Simulation summary

| crystal | symmetry | case | method | hole mass (harmonic mean over directions) [m_e] |
|---|---|---|---|---|
| TiMg2GeO6 | C2/m | superlattice with 1/1 periodicity | DFT (PBEsol) | 0.976 |